crystal & symmetry & theory & remark & net magnetization [Bohr magnetons per atom] \\
\hline
NiBa2Ge3 & P-62m, No. 189 & DFT-r2SCAN & - & 0.00 \\
BaAgC3N3 & P21/m, No. 11 & DFT-r2SCAN & - & 0.00 \\
Tl2SeO4 & C2, No. 5 & r2SCAN+rVV10 & - & 0.00 \\
baddeleyite TiO2 & - & DFT (LDA) & - & 0.00 \\
Co3Ge & P63/mmc, No. 194 & DFT-r2SCAN & the magnetic order is undecided & 1.09 \\
KOsO3 & R-3 & DFT-r2SCAN & - & 0.60 \\
RbNa4Br5 & I-4 & r2SCAN+rVV10 & - & 0.00 \\
Mg(OH)2 & C2 & r2SCAN+rVV10 & - & 0.00 \\
SnPtRhLuSi & P4/nmm, No. 129 & DFT-r2SCAN & - & 0.00 \\
Cs4Au2CNCl & Cm, No. 8 & r2SCAN+rVV10 & - & 0.00 \\
LuK2RbBr6 & P21, No. 4 & r2SCAN+rVV10 & - & 0.00 \\
Ga2MnKAs & P4/nmm, No. 129 & DFT-r2SCAN & - & 0.00 \\
NbAlMg2O6 & R3, No. 146 & DFT-PBE & - & 0.00 \\
Ba3BiBO3 & P63/mmc & DFT-PBE & - & 0.00 \\
TaSbO4F2 & Imma, No. 74 & DFT-r2SCAN & - & 0.00 \\
Zn3Rb2TeS3 & Cc, No. 9 & r2SCAN+rVV10 & - & 0.00 \\